Formula, Space group, Case, Functional, Remark, Result, experiment
rhombohedral RhCr₂N, R3m, -, r2SCAN + spin-orbit coupling, -, magnetic anisotropy energy density 0.056 MJ/m³; magneto-crystalline anisotropy energy E_MCA 0.0078 meV per magnetic atom, -
triclinic Zr₃Y₄O₁₂, P1̄, zirconium self-interstitial (Zrᵢ), r2SCAN with HSE06 band edges, -, charge-state transition level (-/0) under the CBM 0.56 eV, -
orthorhombic CoScP, Pnma, -, r2SCAN + spin-orbit coupling, -, magnetic anisotropy energy density 0.036 MJ/m³; μ₀H_a 0.36 T, -
cubic SnRuMnNb, F4̄3m, -, r2SCAN + spin-orbit coupling, -, orbital contribution to the Mn magnetic moment with spins oriented along the c axis 0.024 Bohr magnetons; orbital contribution to the Ru magnetic moment with spins oriented along the c axis 0.009 Bohr magnetons; local orbital moment on Mn for spin quantisation along the a axis 0.026 Bohr magnetons, -
orthorhombic In₉Au₄Y₁₁, Cmmm, 197Au nuclear gamma resonance (NGR) spectrum, DFT (r2SCAN), -, nuclear quadrupole splitting of Au 1.25 mm/s; zz component of the Au electric-field-gradient tensor in its principal axis system 11.4 ×10²¹ V/m²; (V_xx − V_yy)/V_zz at the Au site 0.45, -
Si₄N₂O₅ glass, -, "substitutional nickel impurity at the silicon site (Ni_Si), mean across sites", hybrid DFT (HSE06), this method missed its lab check in oxides; a learned potential made the glass; HSE06 spreads holes too much in silica; only 1 of 6 sites gave a value, "vertical charge transition level above the VBM, charge +1 to 0 0.62 eV; vertical defect level below E_c, charge state +1 to 0 4.70 eV", -
monoclinic IrRh₅B₄, C2/m, 193Ir nuclear gamma resonance (NGR) spectrum, DFT (r2SCAN), -, nuclear quadrupole splitting of Ir 1.68 mm/s; zz component of the Ir electric-field-gradient tensor in its principal axis system 9.55 ×10²¹ V/m²; (V_xx − V_yy)/V_zz at the Ir site 0.96, -
AgZnF3, Pm-3m, -, GW (G0W0 from r2SCAN), -, calculated minimum direct energy gap 6.48 eV; QP renormalization factor Z_VBM 0.79; quasi-particle pole strength at the conduction band bottom 0.86; calculated energy gap including spin-orbit interaction 5.49 eV; calculated lowest direct energy gap with spin–orbit effects 6.25 eV, -
orthorhombic V₂Ta₃B₆, Cmmm, -, DFT (r2SCAN), -, lowest plasmon frequency 23.01 eV; spectral width of the hyperbolic regime 0.00 eV, -
monoclinic GaCa₂GeP, P2₁/m, n-type conduction, HSE06 + spin-orbit coupling, -, thermopower S with 1e+18 carriers/cm³ at 600 K 14 μV K⁻¹, -
hexagonal CrBeSm₃S₇, P6₃, -, DFT (r2SCAN), -, magnetic ordering temperature in the mean-field approximation with 4f moments omitted 179 K; Curie-Weiss temperature Θ_CW (4f moments not included) -153 K, -
Li8Ta2O9, P-1, "Ta on Li's site, site 2i at 0.29 0.63 0.05", r2SCAN with HSE06 band edges, further charges may be stable, charge-state transition level (2-/-) under the CBM 0.17 eV, -
hexagonal FeYO₃, P6₃/mmc, -, r2SCAN + spin-orbit coupling, -, magnetic anisotropy energy density 0.83 MJ/m³; magneto-crystalline anisotropy energy E_MCA 0.33 meV per magnetic atom, "FeYO3 (orthorhombic perovskite, Pnma): magnetic anisotropy constant 0.053 MJ/m³ (293 K, uniaxial perpendicular anisotropy Ku)"
tetragonal Mn₂CaSi₂C, P4/mmm, -, DFT (r2SCAN), -, stiffness coefficient c66 47.2 GPa, -
Fm-3m Au(111) on I41md NbAs(001), -, -, r2SCAN+rVV10, the work of separation and contact potential missed their lab checks, interfacial work of separation 1.64 J/m2; ΔΦ (Au relative to NbAs) 0.86 eV, -
monoclinic ZnI₂O₆, P2₁, -, DFT (r2SCAN), -, rms vibrational amplitude of O in the a direction at 298 K 0.114 Å; rms displacement u_rms of O along [010] at T = 298 K 0.134 Å; rms displacement of O along c at 298 K 0.117 Å, -